Computed values

(11-20) rhombohedral PbSiGe$_2$ surface in R3m, 8.3 Å slab
functional: DFT (PBEsol)
surface energy: 0.71 J/m²

LiAgCl2 in R-3m, (11-20) surface, 3.7 Å film
functional: DFT (PBE)
remark: doubtful: it includes the strain energy of another functional's geometry
surface energy: 0.05 J/m²

(110) chalcopyrite AIS surface, 6.2 Å slab
functional: DFT (PBEsol)
surface energy: 0.42 J/m²

(11-20) hexagonal Ni$_2$AsSb surface in P-6m2, 9.4 Å slab
functional: DFT (r2SCAN)
surface energy: 1.00 J/m²

GaAlN2 in P4/mmm, (110) surface, 6.2 Å film
functional: SevenNet-0+D3(BJ) (machine-learned potential)
surface energy: 1.36 J/m²

(010) monoclinic AlGa$_3$As$_4$ surface in Cm, 4.1 Å slab
functional: DFT (PBE)
surface energy: 0.44 J/m²

PdCo2 in P63/mmc, (10-10) surface, 10.9 Å film
functional: DFT (PBE)
surface energy: 1.85 J/m²

TiCoSi in P-62m, (10-10) surface, 15.6 Å film
functional: DFT (r2SCAN)
remark: doubtful: it includes the strain energy of another functional's geometry
surface energy: 3.04 J/m²

ilmenite-type LiTaO3 in R-3, (0001) surface, 19.3 Å film
functional: DFT (PBE)
surface energy: 0.21 J/m²

(010) monoclinic Al$_3$GaPSb$_3$ surface in Cm, 4.2 Å slab
functional: DFT (PBEsol)
surface energy: 0.53 J/m²

(0001) alpha-quartz silicon dioxide surface, 7.3 Å slab
functional: SevenNet-l3i5 (machine-learned potential)
surface energy: 2.19 J/m²
experimental value: SiO2 (quartz, P3121): mean surface energy 0.78 J/m² (powder)

(11-20) CuPt-ordered Ga$_2$AsSb surface in R3m, 8.5 Å slab
functional: DFT (PBE)
surface energy: 0.43 J/m²

(11-20) rhombohedral GaZnPS surface in R3m, 7.6 Å slab
functional: DFT (PBE)
remark: doubtful: it includes the strain energy of another functional's geometry
surface energy: 0.57 J/m²

(001) B20 osmium monosilicide surface, 7.1 Å slab
functional: DFT (r2SCAN)
remark: doubtful: it includes the strain energy of another functional's geometry
surface energy: 2.76 J/m²

chalcopyrite AgGaSe2 in I-42d, (110) surface, 8.4 Å film
functional: SCAN
remark: doubtful: it includes the strain energy of another functional's geometry
surface energy: 0.34 J/m²

(010) monoclinic zirconium dioxide surface, 10.4 Å slab
functional: SevenNet-l3i5 (machine-learned potential)
surface energy: 2.02 J/m²
experimental value: ZrO2 (monoclinic, P21/c): mean surface energy 3.4 J/m² (surface enthalpy, anhydrous surface, averaged over facets, calorimetry on nanoparticles)

SrBiSbO6 in P312, (11-20) surface, 5.4 Å film
functional: PET-OMat-S (machine-learned potential)
surface energy: 0.89 J/m²

(11-20) rhombohedral sodium bismuth sulfide surface in R-3m, 4.1 Å slab
functional: revPBE
remark: doubtful: it includes the strain energy of another functional's geometry
surface energy: 0.18 J/m²

In3As2Sb in P3m1, (11-20) surface, 4.4 Å film
functional: MACE-MPA-0 (machine-learned potential)
surface energy: 0.35 J/m²

(11-20) hexagonal tungsten mononitride surface in P-6m2, 8.6 Å slab
functional: DFT (PBE)
surface energy: 1.67 J/m²

zinc-blende GaAs in F-43m, (110) surface, 10.0 Å film
functional: DFT (LDA)
remark: doubtful: it includes the strain energy of another functional's geometry
surface energy: 0.81 J/m²
experimental value: surface energy 0.76 J/m² ((110) face, fracture surface energy)

InGa2P3 in Imm2, (010) surface, 17.7 Å film
functional: MACE-MPA-0 (machine-learned potential)
surface energy: 0.65 J/m²

(010) α-tin(II) sulfide surface in Pnma, 8.1 Å slab
functional: DFT (PBE)
surface energy: 0.32 J/m²

(11-20) hexagonal RuMo surface in P-6m2, 5.5 Å slab
functional: PET-MAD-S 1.6 (machine-learned potential)
surface energy: 2.96 J/m²

(111) cubic lanthanum dihydride surface, 9.7 Å slab
functional: MACE-MPA-0 (machine-learned potential)
surface energy: 0.66 J/m²

TiO2 in Pnma, (001) surface, 9.0 Å film
functional: SevenNet-l3i5 (machine-learned potential)
remark: doubtful
surface energy: 0.75 J/m²
experimental value: TiO2 (rutile, P42/mnm): mean surface energy 2.2 J/m² (anhydrous surface)

(110) tetragonal TiCu$_2$Co surface in P4mm, 6.4 Å slab
functional: MACE-MPA-0 (machine-learned potential)
surface energy: 1.59 J/m²

(001) MnP-type iridium monosilicide surface in Pnma, 9.4 Å slab
functional: PET-OMat-S (machine-learned potential)
surface energy: 1.94 J/m²

(001) MnP-type nickel monosilicide surface, 8.4 Å slab
functional: DFT (PBE)
surface energy: 1.89 J/m²

(110) tetragonal CoPtFeMn surface in P4mm, 8.0 Å slab
functional: optB86b-vdW
remark: doubtful: it includes the strain energy of another functional's geometry
surface energy: 2.34 J/m²

(110) tetragonal Sn$_3$Au surface in P4/mmm, 6.3 Å slab
functional: DFT (PBEsol)
surface energy: 0.55 J/m²

(110) tetragonal niobium arsenide surface in I4$_1$md, 4.9 Å slab
functional: optB88-vdW
remark: doubtful: it includes the strain energy of another functional's geometry
surface energy: 1.56 J/m²